formula, symmetry, system, method, remark, result
monoclinic ZrO2, P21/c, "Ta on Zr's site next to interstitial H, charge +1, spin 1/2, about C1 symmetry, nucleus: O with 1 Ta at 2.09 Å and 3 Zr at 2.17 to 2.28 Å, 2.09 Å from the atom with the most spin", HSE06 hybrid DFT, this charge is never the stable one, isotropic ¹⁷O HFCC -0.48 MHz; electron–nuclear dipolar coupling constant T for ¹⁷O (A∥ = A_iso + 2T) -7.33 MHz; eQV_zz/h at the ¹⁷O nucleus -1.27 MHz; η_Q 0.60; atomic spin population (Voronoi partitioning) 0.061 electrons; net p-electron spin within the atom's projector augmented-wave sphere 0.021 electrons
K atom dissolved interstitially in amorphous Ni50Ta50, -, "largest-void insertion with ionic relaxation, mean of the per-site values", PBEsol on r2SCAN geometries, the same calculation in r2SCAN missed its lab check; a learned potential made the glass; single hops understate the barrier to diffusion, minimum single-hop barrier 1.40 eV